Simulation summary

* ordered In0.5Ga0.5Se0.5S0.25Te0.25 in Cm, monoclinic: SevenNet-0+D3(BJ) (machine-learned potential) formation energy per atom -0.49 eV atom⁻¹
* YScAl2O6 in R-3: PBEsol formation energy per atom -3.22 eV atom⁻¹
* TaAgPtNi in I-4m2: r²SCAN formation energy per atom -0.14 eV atom⁻¹
* Sn2NbTe2 in I4/mmm, tetragonal: rVV10 formation energy per atom 0.06 eV atom⁻¹
* ordered PbS0.5Se0.25Te0.25 in I-42m, tetragonal: vdW-DF3-opt2 formation energy per atom -0.30 eV atom⁻¹
* NiAg2In4 in R-3m, rhombohedral: r2SCAN+rVV10 formation energy per atom 0.00 eV atom⁻¹
* CaInI3 in Cmcm, orthorhombic: MACE-MPA-0 (machine-learned potential) formation energy per atom -1.30 eV atom⁻¹
* TaAgGa2 in P4/mmm, tetragonal: r²SCAN formation energy per atom -0.04 eV atom⁻¹